Calculated properties

| Crystal | System | Method | Remark | Energy of reaction per attached molecule starting from the unfunctionalised substrate and the gas (negative if downhill) [eV] |
|---|---|---|---|---|
| bare Ir(111) | ordered monolayer of the alkyne C6H10 (R-C≡CH → RCC* + ½ H2, R = butyl), 3.93 molecules per nm², 1 per cell | r2SCAN+rVV10 on rev-vdW-DF2 geometries | not checked against measurements; a thicker slab probably binds a little more strongly | -2.21 |
| bare (111)-oriented aluminum surface | ordered monolayer of the phosphonic acid C12H27O3P (R-PO(OH)2 → RPO3H* + ½ H2, R = dodecyl), 4.15 × 10¹⁴ molecules/cm², 2 per cell | optB88-vdW on rev-vdW-DF2 geometries | not checked against measurements; a thicker slab binds a little more weakly | -3.98 |
| clean RuAl(110) surface | ordered monolayer of the thiol C6HF5S (R-SH → RS* + ½ H2, R = pentafluorophenyl), 2.66 × 10¹⁴ molecules/cm², 1 per cell | BEEF-vdW on rev-vdW-DF2 geometries | not checked against measurements; r2SCAN+rVV10's magnetism here may be an artefact; a packing with broken molecules is lower, so the layer may not last | -1.92 |
| bare Ag(111) | ordered monolayer of the sulfonic acid C12H26O3S (R-SO3H → RSO3* + ½ H2, R = dodecyl), 4.63 molecules per nm², 1 per cell | optB88-vdW on rev-vdW-DF2 geometries | not checked against measurements | -2.30 |